First-principles data

crystal; space group; case; method; remark; result; expt.
Co2Fe5; Fmmm; +1.2% in-plane biaxial strain, (001)-oriented (pseudocubic {110}); PBE; -; "lattice constant a 2.871 Å; unit-cell parameter b 4.078 Å; lattice constant c 27.91 Å"; -
NbScB2(1 0 0) surface; Pmn21; t_film = 6.3 Å; PBE; -; electron work function 3.5 eV; -
FeSi-type RuSi(0 0 1) surface; P213; t_film = 9.3 Å; LDA; -; electron work function 4.9 eV; -
Nb2C; -; (10-10)-oriented film, thickness ≈ 8 Å, Mo substituted for the outermost Nb; PBEsol; -; theoretical bandgap 0.0 eV; -
In2AlGaO6; Cm; -; PBE; doubtful: it includes the strain energy of another functional's geometry; formation energy from the elements -1.8 eV atom⁻¹; -
Co3NiAl4; Im-3m; B substituting for Ni, 1 in 4; r2SCAN; -; "average DOS within approximately ±0.4 eV of the Fermi level 0.346 states/eV per atom; spin polarisation of the electronic states near the Fermi level 18.44 %; net spin magnetic moment per cell 7.607 Bohr magnetons; largest atomic spin magnetic moment 0.750 Bohr magnetons"; -
Pd2SrGe2; I4/mmm; neutral palladium antisite on the germanium site, 25-atom cell, chemical potentials of the pure elements; PET-OMAD-S (machine-learned potential); -; energy of formation 0.7 eV; -
BiNaS2(11-20) surface; R-3m; t_film = 8.1 Å; CHGNet 0.3.0 (machine-learned potential); -; surface energy per unit area 0.1 J/m^2; -
Sn2Li5(0001) surface; R-3m; t_film = 13.2 Å; PBE+SOC; -; electron work function 3.4 eV; -
MoReS4; Cc; -; r²SCAN+D3(BJ); -; "lattice constant a 12.75 Å; unit-cell parameter b 6.369 Å; lattice constant c 5.468 Å; mass density 6.410 g/cm^3; average nearest-neighbour interatomic distance 2.376 Å; lattice angle β of the conventional cell 106.7 °"; -
InGa5As6; P3m1; -; HSE06; -; theoretical bandgap 0.9 eV; -
4H-SnS2; -; -; RPBE+D3; -; theoretical lowest direct bandgap 1.541 eV; SnS2 (CdI2 type, P-3m1): smallest direct gap = 2.88 eV (single crystal, forbidden direct transitions, optical absorption)
InAg(11-20) surface; P-6m2; t_film = 6.4 Å; LDA; -; electron work function 4.1 eV; -
AlGa2Sb3; P3m1; -; r2SCAN; -; volume 29 Å^3/atom; -
w-BN(11-20) surface; P63mc; t_film = 3.8 Å; PET-OMat-S (machine-learned potential); -; surface energy per unit area 2.5 J/m^2; -
Zn3Cd2S4Se; Cm; neutral cadmium monovacancy (site 2 of 2), 30 atoms/cell; PBE; -; "average outward movement of the atoms coordinating the defect site -0.174 Å; largest host-atom relaxation distance 0.188 Å"; -
TaSi2; -; (001)-oriented film, ~8 Å thick; PBE; -; electron work function 4.1 eV; -
In4CuAg(1 0 0) surface; I422; t_film = 6.8 Å; PBEsol; doubtful; average DOS within approximately ±0.2 eV of the Fermi level 0.414 states/eV per atom; -
Nb2RuTiO8; C222; -; PBEsol; -; volume 11 Å^3/atom; -
Ga3As2Sb(0 1 0) surface; Imm2; t_film = 6.3 Å; PBE; doubtful: the gap is so narrow that the bands may be crossed or inverted; theoretical lowest direct bandgap 0.770 eV; -
NiCo3Rh; Imm2; -; MACE-MPA-0 (machine-learned potential); -; volume 12 Å^3/atom; -
MoWSi4(0 1 0) surface; Cmmm; t_film = 3.9 Å; PBEsol; -; electron work function 4.5 eV; -
β-Si3N4(0001) surface; -; t_film = 4.4 Å; PW91; -; theoretical bandgap 1.2 eV; bulk Si3N4 (amorphous): band gap = 5.0 eV (298 K)
SnBa2O4; Pbam; indium-on-tin substitution, sublattice concentration 1/4; r2SCAN; -; substitution energy E_sub 2.0 eV; -
MoWS4; Cm; freestanding sheet, 1-layer; PBE+D3(BJ); -; ionization potential 5.8 eV; -
ZnCdBe2Te4; Cm; -; PBEsol; -; electron effective mass m* 0.18 m₀; -
MgHgTe2(11-20) surface; R3m; t_film = 9.2 Å; LDA; -; ionization potential 5.6 eV; -
TiHfSe2Te2; P3m1; phosphorus-on-tellurium substitution (next to 3 Ti), sublattice concentration 1/8; optB86b-vdW; -; average DOS within approximately ±0.4 eV of the Fermi level 0.328 states/eV per atom; -
Zn2CdS2Se(11-20) surface; P3m1; t_film = 7.9 Å; HSE06@PBE; -; theoretical bandgap 2.8 eV; -
Al4GaScIn2O12; P1; -; SevenNet-0 (machine-learned potential); -; "isotropic shear modulus μ (Hill approximation) 32.90 GPa; aggregate Young's modulus Y (VRH) 89.68 GPa; maximum phonon frequency at Γ (simulation cell) 740.0 cm^-1; excess enthalpy over a mechanical mixture of Cm InGaAl2O6 and Cm InScAl2O6 5.362 meV/atom; VRH Poisson's ratio 0.363; longitudinal sound speed in the polycrystalline material 5.704 km s⁻¹"; -
GeSb2Se4; R3m; freestanding sheet, 2-layer; LDA; doubtful; electron work function 4.5 eV; -
D03-ordered AlFe3(1 1 0) surface; -; t_film = 6.0 Å; LDA; -; electron work function 4.8 eV; -